r2SCAN + spin-orbit coupling gives Fe2CoSi (space group P4mm, no. 99) a Co orbital moment for magnetization along the c axis of 0.038 μ_B and an orbital moment per Co atom (M ∥ a) of 0.039 μ_B.
r2SCAN+rVV10 with HSE06 band edges predicts that PbSe(111) [Fm-3m]/InGaZnO4(11-20) [R3m] (remark: this method missed its lab check) has a ΔE_c (PbSe relative to InGaZnO4) of -0.43 eV.
r²SCAN gives CrRh5Pd2 (space group I4/mmm, no. 139) a mean spins by Hirshfeld partitioning (Cr) of 2.49 μB.
r²SCAN predicts that RbLiBiF6 (space group P-31c, no. 163) has a formation energy per atom of -2.6 eV atom⁻¹.
r²SCAN predicts that the 197Au Mössbauer effect in Mg17AuAl11 (space group Cm, no. 8) has a Mössbauer quadrupole splitting of gold of 0.43 mm/s, a gold electric field gradient (V_zz) of 3.94 ×10²¹ V/m² and a (V_xx − V_yy)/V_zz at the Au site of 0.46.
r²SCAN gives the 197Au Mössbauer spectrum of Sc2AuSn (space group I4/mmm) a Mössbauer quadrupole splitting of gold of -1.99 mm/s, a gold electric field gradient (V_zz) of -18.8 ×10²¹ V/m² and a (V_xx − V_yy)/V_zz at the Au site of 0.00.
r²SCAN gives the 189Os Mössbauer effect in BaOsH9 (space group P63/mmc, no. 194) a quadrupolar coupling constant at the Os nucleus of -1.57 mm/s, an osmium electric field gradient (V_zz) of -2.20 ×10²¹ V/m² and a (V_xx − V_yy)/V_zz at the Os site of 0.00.
r2SCAN + spin-orbit coupling predicts that magnesium silicon diphosphide (MgSiP2) (space group Pna21, no. 33) has an equilibrium electron-hole pair density of the undoped crystal at 900 K of 3.8e+14 per cm³.
r²SCAN predicts that the 193Ir Mössbauer spectrum of BaIr2P2 (space group C2/c) has a Mössbauer quadrupole splitting of iridium of 2.93 mm/s, an iridium electric field gradient (V_zz) of 17.2 ×10²¹ V/m² and a (V_xx − V_yy)/V_zz at the Ir site of 0.82.
HSE06 + spin-orbit coupling predicts that ordered CdTe0.8S0.2 (space group R3m, no. 160) has a Seebeck coefficient along a at zero doping and T = 600 K of -208 uV/K, a Seebeck coefficient along a at zero doping and T = 900 K of -179 uV/K, a S_c (undoped, 600 K) of -807 uV/K and a S_c (undoped, 900 K) of -548 uV/K.
r²SCAN predicts that SrRuOsO6 (space group P312, no. 149) has an rms atomic displacement of strontium per Cartesian direction at 298 K of 0.090 Å, an rms atomic displacement of ruthenium per Cartesian direction at 298 K of 0.070 Å, an rms atomic displacement of osmium per Cartesian direction at 298 K of 0.069 Å and an rms atomic displacement of oxygen per Cartesian direction at 298 K of 0.091 Å.
r2SCAN with HSE06 band edges gives Mo_Al in YAG (yttrium aluminium garnet) (16a site (0, 0, 0), most favorable growth conditions for the defect) (remark: further charges may be stable) a formation energy (E_F = E_g/2) of 0.58 eV.